- reaction Mo((CH3)3CN)2(N(CH3)2)2* → Mo((CH3)3CN)2(CH3NCH2)(N(CH3)2)* + H* on Si-terminated tetragonal MoSi2(112) precovered with 2.4 N(CH3)2 per nm², 1.65 nm² cell: r2SCAN+rVV10//rev-vdW-DF2 (remark: the same calculation in rev-vdW-DF2 missed its lab check on clean surfaces' barriers; it binds differently on the clean surface) coverage-induced shift of the transition-state energy from its clean-surface value, both relative to the gas phase 1.21 eV
- reaction Ru(acac)2(CO)2* → Ru(acac)2(CO)* + CO* on Ru(0001) precovered with 5.7 CO per nm², 1.59 nm² cell, acac: acetylacetonate: rev-vdW-DF2 (remark: this method missed its lab check on clean surfaces' barriers; it binds differently on the clean surface) coverage-induced shift of the transition-state energy from its clean-surface value, both relative to the gas phase 0.17 eV
- surface reaction RhCl(PF3)2_ads → Rh(PF3)2_ads + Cl_ads on Rh(111) with 11.4 × 10¹⁴ cm⁻² of preadsorbed Al, 1.57 nm² cell: RPBE//rev-vdW-DF2 (remark: the surface itself rearranges; counts from the reactant's rearranged layer; the top may be too high, as its layer is in a higher form than the reactant's; the search may have missed a lower arrangement of the layer; the clean surface's value is doubtful; the top lies below the separated reactants or products) coverage-induced shift of the transition-state energy from its clean-surface value, both relative to the gas phase -1.67 eV
- reaction IrCp(CO)2* → IrCp(CO)* + CO* on Ir(111) precovered with 7.4 O per nm², 1.61 nm² cell: rev-vdW-DF2 (remark: this method missed its lab check on clean surfaces' barriers; it binds differently on the clean surface) coverage-induced shift of the transition-state energy from its clean-surface value, both relative to the gas phase 0.97 eV
- the reaction Si3H8* → SiH3SiHSiH3* + H* on Si-terminated Mo3Si(110) precovered with 7.4 Br per nm², 1.35 nm² cell: r2SCAN+rVV10//rev-vdW-DF2 (remark: the same calculation in rev-vdW-DF2 missed its lab check on clean surfaces' barriers; the saddle has no imaginary mode on a rigid slab; it binds differently on the clean surface) coverage-induced shift of the transition-state energy from its clean-surface value, both relative to the gas phase 2.53 eV
- the reaction Ta(CH3O)4* → Ta(CH3O)3* + CH3O* on Al-terminated Al3Ta(110) precovered with 10.8 O per nm², 1.4 nm² cell: rev-vdW-DF2 (remark: this method missed its lab check on clean surfaces' barriers; the layer has a lower arrangement that the search missed; the barrier may be too high, as the path starts above the reactants' lowest state; the saddle has no imaginary mode on a rigid slab; the surface itself rearranges; counts from the reactant's rearranged layer; the barrier may be too low, as DFT didn't follow the whole path) coverage-induced shift of the transition-state energy from its clean-surface value, both relative to the gas phase -0.23 eV
- HCOOH* → HCOO* + H* on Mo(110) already carrying 1.7 × 10¹⁴ (CH3)3CN/cm², 1.75 nm² cell: r2SCAN+rVV10//rev-vdW-DF2 (remark: the same calculation in rev-vdW-DF2 missed its lab check on clean surfaces' barriers; the clean surface's cell may differ in width; further bonds break past the saddle) coverage-induced shift of the transition-state energy from its clean-surface value, both relative to the gas phase -0.22 eV
- the reaction Si3H8* → SiH3SiHSiH3* + H* on Co/Si-terminated CoSi(100) precovered with 1.9 (EtCp) per nm², 1.56 nm² cell: RPBE//rev-vdW-DF2 (remark: the barrier may be too high, as the path starts above the reactants' lowest state; the clean surface's cell may differ in width; the clean surface's value is doubtful) coverage-induced shift of the transition-state energy from its clean-surface value, both relative to the gas phase 1.14 eV
- reaction Ru(chd)(CO)3* → Ru(CO)3* + chd* on Al-terminated RuAl(100) precovered with 4.3 C2H5 per nm², 1.61 nm² cell, chd: 1,3-cyclohexadiene: RPBE//rev-vdW-DF2 (remark: the clean surface's value is doubtful; it binds differently on the clean surface) coverage-induced shift of the transition-state energy from its clean-surface value, both relative to the gas phase 1.76 eV
- splitting of surface-bound SiH4 into adsorbed SiH3 and one hydrogen adatom on the silicon-terminated (10-12) face of TaSi2 precovered with 7.9 bromine atoms per square nanometer, 1.53 nm² cell: RPBE//rev-vdW-DF2 (remark: the layer has a lower arrangement that the search missed; the surface itself rearranges; the layer rearranges into a higher form than its reference, and a lower one may exist; may include a further rebuilding of the surface; getting through the layer probably has a higher barrier; it binds differently on the clean surface) coverage-induced shift of the transition-state energy from its clean-surface value, both relative to the gas phase 1.98 eV
- the reaction PtCl2(CO)2* → PtCl2(CO)* + CO* on Si-terminated PtSi(011) (axes b < a < c) precovered with 15.8 Si per nm², 1.58 nm² cell: r2SCAN+rVV10//rev-vdW-DF2 (remark: the same calculation in rev-vdW-DF2 missed its lab check on clean surfaces' barriers; the search may have missed a lower arrangement of the layer; only an estimate, as no saddle converged; the clean surface's value is doubtful) coverage-induced shift of the transition-state energy from its clean-surface value, both relative to the gas phase 1.01 eV
- AlCl3* → AlCl2* + Cl* on Al/Ni-terminated NiAl(110) with 1.2 iPr-amd per nm², 1.64 nm² cell, iPr-amd: N,N'-diisopropylacetamidinate: r2SCAN+rVV10//rev-vdW-DF2 (remark: the same calculation in rev-vdW-DF2 missed its lab check on clean surfaces' barriers; the barrier may be too high, as the path starts above the reactants' lowest state; the clean surface's cell may differ in width) coverage-induced shift of the transition-state energy from its clean-surface value, both relative to the gas phase 0.17 eV
- reaction Sc(MeCp)3* → Sc(MeCp)2* + (MeCp)* on Al/Sc-terminated Al3Sc(111) precovered with 15.3 Al per nm², 2.03 nm² cell: optB88-vdW//rev-vdW-DF2 (remark: the same calculation in rev-vdW-DF2 missed its lab check on clean surfaces' barriers; the barrier may be too high, as the path starts above the reactants' lowest state; only an estimate, as no saddle converged; the clean surface's value is doubtful) coverage-induced shift of the transition-state energy from its clean-surface value, both relative to the gas phase 0.46 eV